formula & space group & system & method & remark & result \\
\hline
the reaction CH2C(O)CHCC(CC)CC* → CH2C(O)CHCC(C)CC* + C* on Ru(10-11) & - & - & harmonic transition-state theory on rev-vdW-DF2 & this method missed its lab check on barriers & 200 °C forward rate constant, log10(k/s⁻¹) 3.0; 300 °C forward rate constant, log10(k/s⁻¹) 4.8; 400 °C forward rate constant, log10(k/s⁻¹) 6.0; log10 k$_{b}$ (s⁻¹ per site, unit coverages) at 300 °C -2.0 \\
a-InGaZnO$_{4}$ at a low density of 4.75 g/cm³ & - & O atom (bonded to 2 In and 1 Ga; 3.02 Å from the defect) at interstitial H (charge -1; as H on metal; nearest metals Zn at 1.7 Å, In at 2.1 Å, Zn at 2.9 Å, In at 2.9 Å and Ga at 3.3 Å) & HSE06 on r2SCAN geometries & such values missed their lab check; a learned potential made the glass; usually not the lowest form at this charge & ¹⁷O C_Q 5.62 MHz \\
a-SiO$_{2}$ (4.1 OH/nm²) & - & reaction [C5H7O2]* + MoF6 → F* + [C5H7O2]MoF5* at a full inhibitor layer of acetylacetone (enol) (bound by Hacac → C5H7O2* + H*; 0.7 per nm²), 1.45 nm² surface unit cell, gas-phase pressure of 10 Pa & transition-state theory on rev-vdW-DF2//r2SCAN+rVV10 & not checked against measurements; a product has no bond to the surface, and might desorb; an unconfirmed saddle; one patch of a glass that a learned potential made; other bonds change too; the product can fall back, so it assumes a further step that takes 1 s; the slab has a lower form; with estimated vibrations & lg(r$_{net}$ / s⁻¹) per site, competing pathways excluded, T = 250 °C -5.3; lg(r$_{net}$ / s⁻¹) per site, competing pathways excluded, T = 400 °C -6.8; lg(r$_{net}$ / s⁻¹) per site, competing pathways excluded, T = 550 °C -7.8 \\
HfO2 & Pca21 & Ti on Hf's site next to a vacancy of Hf, in its lowest form at each charge & HSE06 & not checked against measurements & lowest of the three principal elastic dipole components, charge -2, Fermi level pinned to the VBM (positive = lattice dilation) -6.3 eV; intermediate principal value of the elastic dipole tensor (positive = expansive) for charge state -2, Fermi level at the VBM 5.8 eV; elastic dipole tensor, max. principal value (q = -2, E$_{F}$ at VBM, > 0 for expansion) 14.5 eV \\